{"formula": "isolated slab with 2 metal-atom layers built from bulk ferroelectric Pca21 ZrO2 in the (100) orientation", "case": "c-axis polarization, 2 H2O added to each side of the slab, in-plane cell area 26 Å²", "xc": "LDA on r2SCAN+rVV10 geometries", "remark": "not checked against measurements", "energy relative to the bulk monoclinic (P21/c) phase and free H2O at 0 K [meV per cation]": -344.7, "energy of the crystal that it was cut from relative to the bulk monoclinic (P21/c) phase [meV per cation]": 40.1}
{"formula": "isolated slab with 8 metal-atom layers built from bulk ferroelectric Pca21 HfO2 in the (100) orientation", "case": "c-axis polarization, 2 H2O added to each side of the slab, in-plane cell area 25 Å²", "xc": "HSE06 on r2SCAN+rVV10 geometries", "remark": "not checked against measurements", "energy relative to the bulk monoclinic (P21/c) phase and free H2O at 0 K [meV per cation]": 76.1, "energy of the crystal that it was cut from relative to the bulk monoclinic (P21/c) phase [meV per cation]": 72.4}
{"formula": "a free-standing (001) film of 6 cation layers cut from monoclinic (P21/c) Hf0.5Zr0.5O2", "case": "Hf and Zr in alternate planes, with 1 H2O taken up on each face per 27 Å² cell", "xc": "r2SCAN on r2SCAN+rVV10 geometries", "remark": "not checked against measurements", "energy relative to the bulk monoclinic (P21/c) phase and free H2O at 0 K [meV per cation]": 121.6, "energy of the crystal that it was cut from relative to the bulk monoclinic (P21/c) phase [meV per cation]": 0.3}